| compound | space group | system | theory | remark | result |
|---|---|---|---|---|---|
| wurtzite GaN | P63mc | F on N's site next to a vacancy of Ga, charge +1, spin 1, about Cs symmetry, nucleus: Ga with 4 N at 1.87 to 1.98 Å, 4.68 Å from the atom with the most spin | r2SCAN on HSE06 geometries | the ground state is unsure | ⁶⁹Ga quadrupole coupling constant -23.3 MHz; Voronoi spin population of the atom 0.001 electrons |
| β-Ga2O3 | C2/m | nearest-neighbor V_{Ga}–Ti_{Ga} pair, charge 0, spin 1, on the Ga site with 4 O at a mean 1.84 Å and the Ga site with 4 O at a mean 1.84 Å, about C2h symmetry, nucleus: Ga with 6 O at 1.92 to 2.08 Å, 1.98 Å from the atom with the most spin, mean of 4 alike | HSE06 | - | ⁶⁹Ga quadrupole coupling constant 11.9 MHz; nuclear quadrupole coupling asymmetry η 0.18; Voronoi spin population of the atom -0.006 electrons; site-projected net spin of s character (PAW sphere) -0.005 electrons; spin-up minus spin-down p occupation in the atom's PAW sphere -0.007 electrons; integrated d spin density inside the atomic PAW sphere 0.002 electrons |
| InGaZnO4 | P2/m | nearest-neighbor V_{In}–Sn_{In} pair, Ga and Zn ordered in rows, charge -1, spin 1/2, on the In site with 6 O at a mean 2.19 Å and the In site with 6 O at a mean 2.19 Å, about C1 symmetry, nucleus: Ga with 5 O at 1.87 to 2.16 Å, 4.8 Å from the atom with the most spin | DD-PBE0 on HSE06 geometries | - | ⁶⁹Ga quadrupole coupling constant 8.43 MHz; Voronoi spin population of the atom 0.000 electrons |